isolated slab with 8 metal-atom layers built from bulk P42/nmc ZrO2 in the (001) orientation, indexed to lattice parameters 3.6, 3.6 and 5.2 Å, clean slab with relaxed in-plane lattice vectors, areas of the bulk-truncated slab / r²SCAN+rVV10 (remark: this method missed its lab check; the film left that phase as it relaxed, and what it became depends on the search) / surface relaxation of the metal-layer spacing d_1,2 compared with the bulk crystal (first layer outermost, mean of both surfaces): -4.6 % / surface relaxation of the metal-layer spacing d_2,3 compared with the bulk crystal (first layer outermost, mean of both surfaces): 5.6 % / surface relaxation of the metal-layer spacing d_3,4 compared with the bulk crystal (first layer outermost, mean of both surfaces): -5.2 % / surface relaxation of the metal-layer spacing d_4,5 compared with the bulk crystal (first layer outermost, mean of both surfaces): 5.2 %
TaTiN2 [No. 141], Ru incorporated on the Ti sublattice (RuTi), atomically ordered alloy / r²SCAN (remark: not checked against measurements) / E_sol(Ru), μ_Ru = E_bulk(Ru), μ_Ti = E_bulk(Ti): 4.50 eV
the reaction Hacac* → acac* + H* on Si-terminated CoSi2(111), Hacac: acetylacetone (enol), acac: acetylacetonate / harmonic transition-state theory on RPBE//rev-vdW-DF2 (remark: the reactant is unbound in this method, so this means little) / log10 of the forward rate constant in s⁻¹ at 200 °C: 13.0 / log10 of the forward rate constant in s⁻¹ at 300 °C: 13.1 / log10 of the forward rate constant in s⁻¹ at 400 °C: 13.1
the gas-phase dissociative ionization e⁻ + Si(tBu)F2 → SiF2⁺ + tBu + 2 e⁻ / ωB97M-V//ωB97X-D3(BJ) (remark: not checked against measurements) / 0 K thermochemical limit for the reaction: 12.02 eV
monoclinic (P21/c) Hf0.5Zr0.5O2 with Al on 6.25% of the cation sites, Y on 6.25% of the cation sites and compensating vacancies on 3.12% of the O sites, stress-free, one quasi-random Hf14Zr14Al2Y2O62 cell / HSE (remark: not checked against measurements) / calculated band gap Eg (counting any defect levels): 5.30 eV
near-interface N dangling bond with mixed back bonds (two Al, one Ga) for Si3N4 on polar-oriented Al0.25Ga0.75N, 0.8 Å into the Al0.25Ga0.75N from interface 2, the N face, (000-1), of Al0.25Ga0.75N against Si3N4, total charge +1, reaction: N-H + H on an anion → bare N + H2 / r²SCAN (remark: one path at one site in one model; only H's modes are counted; not checked against measurements) / zero-point vibrational energy (ZPVE) correction to the forward barrier height, with H: -0.293 eV / zero-point energy of the transition state minus that of the reactant state, with deuterium: -0.207 eV / zero-point vibrational energy correction to the reverse activation barrier, ordinary hydrogen (¹H): -0.065 eV / zero-point correction to the reverse barrier with deuterium: -0.046 eV / change in reaction energy due to zero-point energy, for hydrogen: -0.228 eV / zero-point energy correction to the reaction energy, with deuterium: -0.161 eV
alpha-Al2O3 [R-3c], C on Al's site next to N on O's site, charge +1, spin 1/2, about C1 symmetry, nucleus: O with 3 Al at 1.80 to 1.93 Å, 2.49 Å from the atom with the most spin / PBEsol on HSE06 geometries (remark: this charge is never the stable one) / ¹⁷O A_iso: -28.7 MHz / ¹⁷O dipolar hyperfine coupling T (A∥ = a_iso + 2T): -41.6 MHz / CQ(¹⁷O): 1.97 MHz / net unpaired spin inside the atomic Voronoi polyhedron: 0.264 electrons
Au2CaSi2 [No. 139], DFT-r2SCAN optimised crystal structure / r²SCAN with spin–orbit coupling + Boltzmann transport with a constant mean free path (remark: the same calculation in r2SCAN missed its lab check) / ordinary Hall coefficient for B ∥ a and ωcτ ≪ 1 at 295 K (RH < 0 for electrons): -0.336 ×10⁻¹⁰ m³/C / low-field ordinary Hall coefficient RH at 295 K for B ∥ c: -0.626 ×10⁻¹⁰ m³/C / 295 K ordinary Hall coeff. (low field, avg. over directions, − for electrons, + for holes): -0.432 ×10⁻¹⁰ m³/C